B trapped at a vacancy of Ti in Ti2CN (space group I41/amd) was studied in DFT-r2SCAN (remark: not checked against measurements), where its log10 of the vacancies per host atom needed to trap half of the B (100 °C) equals -58.8, its log10 of the vacancies per host atom needed to trap half of the B (400 °C) equals -32.8 and its log10 of the vacancies per host atom needed to trap half of the B (800 °C) equals -20.8.